Calculated properties

crystal & system & functional & remark & initial-state Ga 1s binding-energy shift (relative to its element's mean in the defect-free film) [eV] & initial-state Ga 1s binding-energy shift (relative to the same atom without the defect) [eV] \\
\hline
InGaZnO$_{4}$ (amorphous) & Ga atom (bonded to 4 O; 3.49 Å from the defect) at an O vacancy (charge 0; the missing O was bonded to 3 In; nearest metals In at 1.7 Å, In at 1.8 Å, In at 2.1 Å, Zn at 3.1 Å and In at 3.2 Å) & r²SCAN & not checked against measurements; a learned potential made the glass; with the core hole its sign may differ & -0.05 & -0.10 \\